Calculated properties

According to DFT-r2SCAN, V12Si3As (space group Pmmm) has a Vzz at the As nucleus of 0.67 ×10²¹ V/m², an asymmetry parameter of the electric field gradient at As of 0.17, a magnitude of the As quadrupole coupling constant of 5.03 MHz and a highest As NQR frequency of 2.53 MHz.